Calculated properties

β-Si3N4 [P63/m], B on Si's site next to a vacancy of N, charge -1, spin 1/2, on the N site with 3 Si at a mean 1.73 Å, about Cs symmetry, nucleus: N with 3 Si at 1.71 to 1.80 Å, 1.8 Å from the atom with the most spin, mean of 2 alike | r2SCAN on HSE06 geometries (remark: this charge is never the stable one) | quadrupole coupling eQVzz/h of ¹⁴N -2.18 MHz | net spin on the atom (in its Voronoi cell) 0.034 electrons
m-HfO2, N–Si complex (N_O–Si_Hf), charge +2, spin 1/2, on the O site with 3 Hf at a mean 2.08 Å, about C1 symmetry, nucleus: N with 1 O at 1.36 Å, 1 Si at 1.82 Å and 1 Hf at 2.22 Å, part of the defect and with the most spin | PBEsol on HSE06 geometries (remark: the sign means little, as η is near 1) | quadrupole coupling eQVzz/h of ¹⁴N -4.72 MHz
Si2N2O [Cmc21], vacancy of O next to a vacancy of O, charge +1, spin 1/2, about Cs symmetry, nucleus: N with 3 Si at 1.69 to 1.78 Å, 1.69 Å from the atom with the most spin, mean of 2 alike | r2SCAN on HSE06 geometries (remark: this charge is never the stable one) | quadrupole coupling eQVzz/h of ¹⁴N -2.10 MHz | net spin on the atom (in its Voronoi cell) 0.060 electrons
4H-SiC, F–N complex (F_C–N_i), 4H polytype, charge +1, spin 1/2, on the hexagonal site of C, about Cs symmetry, nucleus: N with 3 Si at 1.78 to 1.86 Å and 1 F at 1.96 Å, part of the defect and with the most spin | r2SCAN on HSE06 geometries (remark: a lower, rearranged state exists) | quadrupole coupling eQVzz/h of ¹⁴N 2.30 MHz | net spin on the atom (in its Voronoi cell) 0.673 electrons
wurtzite AlN [P63mc], O on N's site next to a vacancy of N, charge -1, spin 1/2, about Cs symmetry, nucleus: N with 4 Al at 1.88 to 2.01 Å, 2.01 Å from the atom with the most spin, mean of 2 alike | r2SCAN on HSE06 geometries | quadrupole coupling eQVzz/h of ¹⁴N 0.65 MHz | net spin on the atom (in its Voronoi cell) 0.039 electrons
wurtzite GaN, Na dopant on a Ga site (Na_Ga), charge 0, spin 1, about Cs symmetry, nucleus: N with 3 Ga at 1.94 to 1.96 Å and 1 Na at 2.25 Å, with the most spin, mean of 2 alike | r2SCAN on HSE06 geometries | quadrupole coupling eQVzz/h of ¹⁴N 3.15 MHz | net spin on the atom (in its Voronoi cell) 0.682 electrons
h-BN [P63/mmc], interstitial H next to interstitial H, at the measured lattice, charge -1, spin 1/2, about C2h symmetry, nucleus: N with 3 B at 1.44 to 1.46 Å, 3.15 Å from the atom with the most spin, mean of 4 alike | r2SCAN on HSE06 geometries (remark: this charge is never the stable one) | quadrupole coupling eQVzz/h of ¹⁴N -0.12 MHz | net spin on the atom (in its Voronoi cell) 0.004 electrons
c-Si, Al–N complex (Al_Si–N_Si), charge -1, spin 1/2, about Cs symmetry, nucleus: N with 2 Si at 1.79 Å and 1 Al at 1.95 Å, part of the defect, 3.03 Å from the atom with the most spin | r2SCAN on HSE06 geometries | quadrupole coupling eQVzz/h of ¹⁴N -1.94 MHz | net spin on the atom (in its Voronoi cell) 0.082 electrons
C [Fd-3m], N–vacancy complex (N_C–V_C), charge -1, spin 1, about C3v symmetry, nucleus: N with 3 C at 1.47 Å, part of the defect, 2.74 Å from the atom with the most spin | r2SCAN on HSE06 geometries | quadrupole coupling eQVzz/h of ¹⁴N -7.33 MHz | net spin on the atom (in its Voronoi cell) 0.009 electrons
beta-Ga2O3 [C2/m], N on O's site next to a vacancy of Ga, charge -1, spin 1/2, on the Ga site with 4 O at a mean 1.84 Å and the O site with 3 Ga at a mean 1.87 Å, about C1 symmetry, nucleus: N with 1 O at 1.34 Å and 2 Ga at 1.93 to 2.12 Å, part of the defect and with the most spin | r2SCAN on HSE06 geometries (remark: this charge is never the stable one) | quadrupole coupling eQVzz/h of ¹⁴N -4.58 MHz | net spin on the atom (in its Voronoi cell) 0.660 electrons
bixbyite In2O3 [Ia-3], N on O's site next to N on O's site, charge +3, spin 1/2, about C1 symmetry, nucleus: N with 1 N at 1.18 Å and 2 In at 2.34 to 2.45 Å, part of the defect, 1.18 Å from the atom with the most spin | r2SCAN on HSE06 geometries | quadrupole coupling eQVzz/h of ¹⁴N 4.88 MHz | net spin on the atom (in its Voronoi cell) 0.402 electrons
baddeleyite (ZrO2), N at an interstitial site (N_i), charge -2, spin 1/2, about C1 symmetry, nucleus: N with 3 Zr at 2.12 to 2.18 Å and 2 O at 2.20 to 2.42 Å, part of the defect and with the most spin | r2SCAN on HSE06 geometries (remark: this charge is never the stable one) | quadrupole coupling eQVzz/h of ¹⁴N 4.89 MHz | net spin on the atom (in its Voronoi cell) 0.732 electrons